Computed values

formula  theory  remark  result
In0.9375Al0.0625As0.125P0.875–Al0.4375In0.5625As heterointerface on a (001) InP substrate  HSE06 + SOC  -  conduction band offset of Al0.4375In0.5625As with respect to In0.9375Al0.0625As0.125P0.875 0.117 eV; valence band offset of In0.9375Al0.0625As0.125P0.875 with respect to Al0.4375In0.5625As -0.185 eV; theoretical E_g(In0.9375Al0.0625As0.125P0.875) 1.362 eV; theoretical E_g(Al0.4375In0.5625As) 1.293 eV
ScIr on GaAs(110)  r²SCAN with HSE06 band edges  this method failed its lab check  n-type barrier height 0.40 eV; p-type barrier height 0.83 eV
I-42d AgAlSe2(110) on I-42d AgGaSe2(110), fit 3  r²SCAN+rVV10 with HSE06 band edges  this method missed its lab check  valence band offset of AgAlSe2 with respect to AgGaSe2 -0.34 eV; conduction band offset of AgAlSe2 with respect to AgGaSe2 0.58 eV
amorphous Ti0.6Sc0.4O1.8 on 4H-SiC  r2SCAN meta-GGA  a learned potential made the glass  insulator density 3.397 g cm⁻³; insulator's high-frequency relative permittivity ε_∞ 4.338
film of TiW(100) [bcc (100)] on LaSF(001)  r²SCAN+rVV10 with HSE06 band edges  this method failed a lab check: a barrier's change between two metals on one substrate  n-type barrier height -0.29 eV; p-type barrier height 2.64 eV
I41/amd ScPO4(110) on R-3 MgTiO3(01-12)  r²SCAN+rVV10 with HSE06 band edges  -  valence band offset of ScPO4 with respect to MgTiO3 -0.62 eV; conduction band offset of ScPO4 with respect to MgTiO3 0.82 eV
AlSb0.875As0.125–Ga0.8125Al0.1875Sb heterointerface on a (001) AlSb0.875As0.125 substrate  HSE06 + SOC  -  conduction band offset of Ga0.8125Al0.1875Sb with respect to AlSb0.875As0.125 -0.276 eV; valence band offset of AlSb0.875As0.125 with respect to Ga0.8125Al0.1875Sb -0.437 eV; theoretical E_g(AlSb0.875As0.125) 1.518 eV; theoretical E_g(Ga0.8125Al0.1875Sb) 0.805 eV
Y3Si/amorphous HfO2 stack  r2SCAN meta-GGA  a learned potential made the glass  separated-electrode WF 3.011 eV
crystalline Mo on amorphous HfSiO4 with 2 O/nm² between them  r2SCAN meta-GGA  a learned potential made the glass  separated-electrode WF 4.756 eV; unrelaxed interfacial separation energy per unit area 1.104 J/m2
P-3m1 CaZn2As2(0001) on P63/mmc MoS2(0001)  r²SCAN+rVV10  -  ideal work of separation (W_sep) 0.38 J/m2; shortest interfacial contact distance 2.76 angstrom; interfacial dipole 0.05 eV
GaN with an amorphous Y0.7Hf0.3O1.65 overlayer  dielectric-dependent PBE0  a learned potential made the glass  theoretical electronic band gap of the insulating layer 5.893 eV
AlRu on amorphous ZrO2  r2SCAN meta-GGA  a learned potential made the glass  separated-electrode WF 4.162 eV; unrelaxed interfacial separation energy per unit area 2.613 J/m2
Ir3Sr/amorphous SiO2 stack  r2SCAN meta-GGA  a learned potential made the glass  Φ_m,eff 3.073 eV; separated-electrode WF 2.323 eV; unrelaxed interfacial separation energy per unit area 1.490 J/m2
Mo5Ge3(100)/MgPd(100) interface  r²SCAN+rVV10  -  ideal work of separation (W_sep) 2.74 J/m2; shortest interfacial contact distance 2.42 angstrom; ΔΦ (Mo5Ge3 relative to MgPd) -0.45 eV
rhombohedral GeTe(11-20)/cubic C(110) heterointerface  r²SCAN+rVV10 with HSE06 band edges  -  valence band offset of GeTe with respect to C 1.48 eV; conduction band offset of GeTe with respect to C -3.12 eV
Ga0.3125In0.6875As–In0.375Al0.3125Ga0.3125As0.875Sb0.125 heterointerface on a (001) InP substrate  HSE06 + SOC  -  conduction band offset of In0.375Al0.3125Ga0.3125As0.875Sb0.125 with respect to Ga0.3125In0.6875As 0.484 eV; valence band offset of Ga0.3125In0.6875As with respect to In0.375Al0.3125Ga0.3125As0.875Sb0.125 0.059 eV; theoretical E_g(Ga0.3125In0.6875As) 0.477 eV; theoretical E_g(In0.375Al0.3125Ga0.3125As0.875Sb0.125) 1.020 eV
SrTiO3(100)/SrP(10-10) heterointerface  r²SCAN+rVV10 with HSE06 band edges  -  valence band offset of SrTiO3 with respect to SrP -3.11 eV; conduction band offset of SrTiO3 with respect to SrP -0.91 eV
hexagonal CuI(10-10)/In2Ge2O7(111) heterointerface  r²SCAN+rVV10 with HSE06 band edges  -  valence band offset of CuI with respect to In2Ge2O7 2.95 eV; conduction band offset of CuI with respect to In2Ge2O7 1.67 eV
Nb2O5(100)/InGaN2(010) [wurtzite (10-10)] heterointerface  r²SCAN+rVV10 with HSE06 band edges  -  valence band offset of Nb2O5 with respect to InGaN2 -1.80 eV; conduction band offset of Nb2O5 with respect to InGaN2 0.72 eV
amorphous P0.9Ta0.1O2.5 on InP  dielectric-dependent PBE0  a learned potential made the glass; this method failed its lab check  theoretical electronic band gap of the insulating layer 8.407 eV
crystalline Hf3TaN4/amorphous Al2O3 stack, with 2 O/nm² at the interface  r2SCAN meta-GGA  a learned potential made the glass; this method failed its lab check  Φ_m,eff 3.778 eV
VNi2 on SiGe(110)  r²SCAN with HSE06 band edges  this method failed its lab check  n-type barrier height 0.71 eV; p-type barrier height 0.32 eV
Ga2AsP(001)/Mo2C interface  r2SCAN meta-GGA  -  specific interface energy γ_i 1.79 J/m2
ML α-In2Se3 (octahedral In down) in contact with Cu(100)  r²SCAN+rVV10 with HSE06 band edges  the sheet didn't stay whole; this method failed a lab check: a barrier's change between two contacts, against spectra  n-type barrier height -0.456 eV; p-type barrier height 1.994 eV
Zn2SnO4(101) [spinel (111)]/MgCN2(01-12) interface  r²SCAN+rVV10  -  ideal work of separation (W_sep) 1.14 J/m2; shortest interfacial contact distance 1.96 angstrom; interfacial dipole -0.17 eV
Pm-3m TbMg(100) on Pm-3m SrTiO3(100)  r²SCAN+rVV10  this method failed a lab check: work of separation  ideal work of separation (W_sep) 3.94 J/m2
R-3m Bi(0001) on R3m BaTiO3(11-20)  r²SCAN+rVV10 with HSE06 band edges  this method failed a lab check: a barrier's change between two metals on one substrate  n-type barrier height 0.59 eV; p-type barrier height 3.08 eV
crystalline Mo3Pt/amorphous Al2O3 stack, with 2 O/nm² at the interface  r²SCAN with HSE06 band edges  a learned potential made the glass; doubtful  p-type barrier height 4.035 eV
ZrN on CdZnTe2(001)  r2SCAN meta-GGA  -  specific interface energy γ_i 0.69 J/m2
ZnS(110)/V interface  r2SCAN meta-GGA  -  specific interface energy γ_i 0.10 J/m2
PbBi2Te4 on SnS2  r²SCAN+rVV10  -  interlayer binding energy 13.21 meV/Å^2; interlayer separation 3.385 angstrom; interfacial dipole -0.168 eV
LaYO3(100)/Ga7Te10(01-12) heterointerface  r²SCAN+rVV10 with HSE06 band edges  -  valence band offset of LaYO3 with respect to Ga7Te10 -1.66 eV; conduction band offset of LaYO3 with respect to Ga7Te10 3.21 eV